Calculated properties

ωB97X-D3(BJ) gives gaseous Si(NMe2)3(NEtMe)⁺ (doublet, cation of: tris(dimethylamino)(ethylmethylamino)silane) a maximum integrated Hirshfeld spin density on one dimethylamino group of 0.07 and a Hirshfeld spin population of the ethylmethylamido group of 0.89.